Simulation summary

[r2SCAN] (NH4)2Ge7O15 (space group C2/c): average Bader volume of N = 15.3 Å³, average Bader volume of H = 2.6 Å³, average Bader volume of Ge = 7.5 Å³, average Bader volume of O = 15.9 Å³
[r2SCAN] Zr4NbZn5 (space group P4/mmm): average Bader volume of Zr = 16.7 Å³, average Bader volume of Nb = 17.4 Å³, average Bader volume of Zn = 19.0 Å³